DFT results

Q: What does HSE give for the InAlP$_{2}$(11$\bar{2}$0) surface in P3m1, no. 156 (8.0 Å thick)?
A: The electron affinity is 3.56 eV.

Task: estimate the GGA-PBE result for O substituting for N in layered hexagonal AlN in P63/mmc (1 in 24).
Answer: theoretical widest DOS gap near the Fermi level E$_{F}$ 3.217 eV and theoretical E$_{LUMO}$ − E$_{HOMO}$ 0.000 eV
Experimentally, undoped AlN (2H, P63mc) has a band gap of 6.2 eV (direct).